Simulation summary

single aluminum atom adsorbed on the Al-terminated (111) facet of Al₂Lu in the C15 structure, ideal bulk truncation, energetically most favorable termination / RPBE (remark: not checked against measurements) / effective formation energy for the stoichiometric composition of the bulk at 300 °C, relative to that bulk 0.96 eV
β-Si3N4(0001) with 6.0 OH and 6.0 NH per nm², bis(ethylcyclopentadienyl)ruthenium adsorbed, 1.50 nm² cell / r2SCAN+rVV10 (remark: the slab has a lower form) / shortest ruthenium–hydrogen distance, from the molecule to the surface 2.57 Å / total Bader charge of the adsorbed molecule 0.07 e
F interstitial in amorphous In-Ga-Zn-O (In:Ga:Zn = 1:4:1), fluoride site at q = -1, bond lengths F–Ga 1.98 and 2.32 Å, F–In 2.20 Å, EF at the CBM, referenced to ½F₂ / HSE06 (relaxed in HSE06) (remark: a learned potential made the glass; not checked against measurements; one site in one model; includes a lasting rearrangement of the glass) / E_form, charge state -1 -3.67 eV
*Si(CH₃)₃(OC(CH₃)(CHC(CH₃)(O))) → *acac + *Si(CH₃)₃ step on ruthenium (0001), acac: acetylacetonate / rev-vdW-DF2 (remark: this method missed its lab check) / intrinsic activation energy of the surface step, from the adsorbed reactant 0.98 eV / transition-state energy relative to the gas-phase reactant -1.57 eV
ordered Hf₀.₅Zr₀.₅O₂ [Cmmm], zirconium-site antimony, dopant-favourable growth limit, (Δμ_Sb, Δμ_Zr) = (-0.57, -7.32) eV with respect to the elements / r2SCAN with HSE06 band edges (remark: the host itself is unstable; the chemical potentials are unsure; not checked against measurements) / formation energy at the VBM for charge state +1 -2.87 eV / formation energy at the VBM for charge state 0 0.93 eV / formation energy at the VBM for charge state -1 3.97 eV / defect formation energy at mid-gap -0.22 eV
Hf-doped SrTiO₃ perovskite (1 Hf replacing Ti per 4 f.u.), (001) epitaxial film at a biaxial misfit strain of +1%, P1 phase / r2SCAN+rVV10 (remark: not checked against measurements; for one orientation of the dopants) / computed band-gap energy 2.89 eV
NH* ⟶ H* + N* dissociation on the Si-terminated (111) facet of TiSi₂ (C54 phase) / harmonic transition-state theory on optB88-vdW//rev-vdW-DF2 (remark: the same calculation in rev-vdW-DF2 missed its lab check on barriers) / log₁₀ of the forward rate constant kf (s⁻¹) at 200 °C 2.3 / log₁₀ of the forward rate constant kf (s⁻¹) at 300 °C 4.2 / log₁₀ of the forward rate constant kf (s⁻¹) at 400 °C 5.6 / log10 of the reverse rate constant in s⁻¹ at 300 °C, per site at unit coverages 1.4
electron-impact ion-pair formation from gas-phase AgCl(C₂H₄) producing AgCl⁻ and C₂H₄⁺ / B2GP-PLYP-D3(BJ)//ωB97X-D3(BJ) (remark: not checked against measurements) / 0 K thermochemical threshold energy 9.95 eV
zinc-blende Si₀.₅Ge₀.₅ [F4̄3m], silicon-site tantalum, chemically ordered alloy, most stable configuration at every charge state / DFT-r2SCAN (remark: not checked against measurements) / defect relaxation volume for q = 0 10.7 Å³ / lower bound over defect orientations of the formation energy change per unit tensile biaxial strain in the (001) plane, defect charge 0 -87 meV/% / (dE_f/dε_∥)_max over orientations, (001) biaxial strain, tension positive, q = 0 -45 meV/% / dE_f/dε for uniaxial stress ∥ [110] (ε > 0 in tension, q = 0, min. over orientations) -42 meV/% / maximum ∂E_form/∂ε over orientations, uniaxial tension along [110] with lateral relaxation, charge state 0 -22 meV/%
freestanding ZrO₂ membrane with (011) faces and 8 cation layers, derived from the polar oIII polymorph (Pca2_1), polar c axis, F⁻ adsorption on the positive face and H⁺ adsorption on the negative face, 1 of each per 38 Å² surface cell / r2SCAN+rVV10 (remark: not checked against measurements) / ECN of cation layer 7 from the P+ surface 6.8 / ECN of cation layer 8 from the P+ surface 5.3
amorphous In-Ga-Zn oxide (In:Ga:Zn = 1:1:2), O atom (bonded to 1 In and 3 Zn; 3.29 Å from the defect) at an O vacancy holding one H (charge -1; as H on metal; the missing O was bonded to 1 Ga and 2 Zn; nearest metals Ga at 1.8 Å, Zn at 2.0 Å, Zn at 2.6 Å, Zn at 3.2 Å and Zn at 3.7 Å) / DFT-r2SCAN (remark: not checked against measurements; a learned potential made the glass; it may ionize in a larger cell; metals trap two of the electrons, and in HSE06 such forms are almost never as stable as charge +1; includes a lasting rearrangement of the glass; without the cell's charged background, about 0.2 eV higher per unit of positive charge; with the core hole its sign may differ) / O 1s BE shift (initial state only) vs. mean O BE of the defect-free film 0.24 eV / initial-state contribution to the O 1s binding energy shift, referenced to the same atom with no defect present 0.36 eV
wurtzite AlN [P63mc], interstitial As, charge -1, no free-carrier scattering, 1e20 defects/cm³, averaged over directions / HSE06 (partly with r2SCAN force constants) + T-matrix and Boltzmann transport (remark: the same calculation in r2SCAN missed its lab check on dopants that give free carriers; the defect's scattering is probably a little low; rough, as a distortion around the defect is nearly unstable) / κL reduction at room temperature 79 % / Δ(1/κ) at room temperature 11 m K/kW
bare NiAl (110) substrate, surface Ni atom (bonded to 6 Al and 4 Ni, and to Al of the adsorbate; 0.2 Å below the adsorbate-free surface's top heavy atom) beside intact adsorbed AlHMe2, adsorbed at a surface density of 1.08 × 10¹⁴ per cm² / RPBE ΔSCF on r2SCAN+rVV10 geometries (remark: its lab check passed, but had no case like this; partly dissociated, with a bond stretched by over 18%) / nickel 2p3/2 electron binding energy below the Fermi level after calibration against a single experimental peak 852.86 eV / XPS chemical shift of Ni 2p3/2 from the substrate component -0.01 eV
Mo(C₆H₆)₂ on clean β-Mo₂N(001), adsorbed as the whole molecule, 0.69 per square nanometre / r2SCAN+rVV10 (remark: partly dissociated, with a bond stretched by over 18%; the surface is metastable, as it has a lower form) / surface distortion energy 1.37 eV / adsorbate contribution to the deformation energy 7.74 eV / interaction energy between the distorted adsorbate and distorted surface -13.00 eV / E_ads,nl (nonlocal dispersion part of the adsorption energy) -1.34 eV
wurtzite Al₀.₆₇Sc₀.₃₃N(0001) film sandwiched between two Pt(111) electrodes under short-circuit boundary conditions, 8 cation planes thick, ordered alloy with zigzag chains of the rarer cation, fcc Pt strained to fit the film, abrupt single-domain model, with 1/3 H added for each outermost cation at its top interface, at the top electrode / RPBE on r2SCAN+rVV10 geometries (remark: the same calculation in r2SCAN+rVV10 missed its lab check; includes any change in the interface's bonding) / electron barrier with polarization pointing away from the electrode minus that with it pointing toward the electrode -0.12 eV
Σ5 (310)[001] symmetric tilt grain boundary in diamond-cubic Ge / DFT-HSE06 (remark: not checked against measurements) / grain boundary formation energy 0.332 J m⁻²
the gas-phase ion-pair formation e⁻ + AlCl2(OSiMe3) → AlCl2⁻ + OSiMe3⁺ (rearranged) + e⁻ / ωB97M-V//ωB97X-D3(BJ) (remark: not checked against measurements) / 0 K thermochemical threshold energy 9.27 eV
aqueous half-reaction [Cr(OH)3(H2O)3] + H⁺ + e⁻ ⇌ [Cr(OH)2(H2O)3] + H2O / PBE0-D3(BJ)/SMD//B3LYP-D4 with no outer waters (remark: the same calculation in ωB97M-V/SMD missed its lab check; the method's mean absolute error on like measurements is 0.38 V) / standard redox potential (vs. SHE) -0.31 V
Si adatom on Fe₂P-structured Pd₂Si(101̄1) with Pd termination, ideal bulk truncation, energetically most favorable termination / PBEsol + transition-state theory with r2SCAN vibrations (remark: the same calculation in r2SCAN missed its lab check on pure metals' adatoms; the vibrations may not be converged with the k-points; the crystal distorts easily, so it may depend on the cell; may be far off, as the crystal is nearly unstable; the path runs obliquely to this direction) / decimal logarithm of the defect diffusivity in cm²/s for surface migration along [010] at 300 °C -8.7 / log10 of the mass-transfer surface diffusivity δs·Ds in cm^3/s along [010] at 100 °C, stoichiometric composition -32.4 / log10 of the mass-transfer surface diffusivity δs·Ds in cm^3/s along [010] at 300 °C, stoichiometric composition -24.6 / log10 of the mass-transfer surface diffusivity δs·Ds in cm^3/s along [010] at 400 °C, stoichiometric composition -22.5
cubic diamond (carbon), substitutional magnesium atom, charge 0, spin 1, about C3v symmetry, nucleus: C with 3 C at 1.49 Å and 1 Mg at 1.83 Å, 3.02 Å from the atom with the most spin / r2SCAN on HSE06 geometries / local spin population from Voronoi analysis 0.000 electrons
corundum (aluminium oxide), silicon–vacancy complex (Si_{Al}–v_{Al}), most stable geometry for each charge state / DD-r2SCAN (remark: the supercell may bias an open shell's anisotropy; not checked against measurements) / dE_f/dε_∥ ((001) biaxial strain, tension positive, charge state -1, EF = E_VBM) 16 meV/% / lowest slope of formation energy vs. tensile strain among defect orientations, uniaxial stress along [100], charge -1, Fermi level at the valence band maximum -6 meV/% / maximum strain derivative of the defect formation energy over orientations, uniaxial tension along [100], charge state -1, Fermi level at the VBM 15 meV/%
amorphous 2:2:1 indium-gallium-zinc oxide, In atom (bonded to 6 O; 3.55 Å from the defect) at interstitial H (charge -1; as a hydroxyl; nearest metals In at 2.6 Å, In at 2.6 Å, In at 2.7 Å, Ga at 2.8 Å and In at 2.8 Å) / LAK on r2SCAN geometries (remark: such values missed their lab check, which had only other elements; a learned potential made the glass; it may ionize in a larger cell; metals trap two of the electrons, and in HSE06 such forms are almost never as stable as charge +1; the sign means little, as η is near 1) / ¹¹⁵In NMR quadrupolar coupling parameter C_Q -158 MHz
SiO₂ glass, one NH3 molecule, site of lowest insertion energy in one supercell, nearest atom of the unperturbed glass 2.22 Å from its center, tightest contact N–Si 2.02 Å / r2SCAN+rVV10 (remark: not checked against measurements; a learned potential made the glass) / gas insertion energy E_ins (w.r.t. the free gas, negative for binding) -0.64 eV / zero-point correction to the dissolution energy 0.16 eV
bixbyite indium sesquioxide [Ia3̄], indium-site molybdenum, most stable geometry for each charge state / DFT-HSE06 (remark: an unsure charge correction; not checked against measurements) / pressure dependence of the (+3/+2) level above EV, d(ET − EV)/dP -23 meV/GPa / linear pressure coefficient of E_CBM − ε(+3/+2) 60 meV/GPa